First-principles data

crystal, symmetry, case, theory, result
K2HgTe, "Fm-3m, no. 225", -, hybrid DFT (HSE06), calculated band gap 2.36 eV
ZrTa2W, "P4/mmm, no. 123", -, DFT (PBEsol), elastic constant C13 132.8 GPa; elastic constant C33 220.6 GPa; elastic constant C44 33.42 GPa; Drude plasma energy (mean over directions) 6.285 eV; Drude plasma energy (in the basal plane) 6.775 eV; Drude plasma energy (along c) 5.167 eV
ordered Mg0.25Zn0.75S0.5Se0.5, "R3m, no. 160", -, DFT (PBEsol), formation energy -0.69 eV/atom
Cs2SrF4, "I4/mmm, no. 139", (001) plane strained biaxially by +0.5%, r2SCAN+rVV10+SOC, calculated smallest direct gap 6.436 eV
ordered BeHg2Se2.5Te0.5, "P3m1, no. 156", -, SG4, formation energy -0.20 eV/atom
YRhTe, "F-43m, no. 216", (111) plane strained biaxially by -2.4%, PET-MAD-S 1.6 (machine-learned potential), "energy relative to the unstrained cell 12.87 meV/atom; mean in-plane stress, positive in tension -3.926 GPa"
MgHg2BeZn2S6, Cm, -, SevenNet-0 (machine-learned potential), shear modulus (Hill average) 22.28 GPa; Young's modulus (Hill average) 59.33 GPa; highest zone-centre vibration of the computed cell 516.4 cm⁻¹; energy of mixing from MgHg2Zn3S6 and MgHg2Be3S6 in the Cm structure 12.43 meV/atom; Poisson's ratio (Hill average) 0.331; longitudinal speed of sound in a polycrystal 4.275 km/s
PdAg5, P2/m, -, DFT (r2SCAN), lattice constant a 4.083 Å; lattice constant b 4.073 Å; lattice constant c 6.402 Å; density 10.63 g/cm³; mean distance to the nearest neighbour 2.855 Å; mean distance from Pd to its 12 nearest neighbours 2.866 Å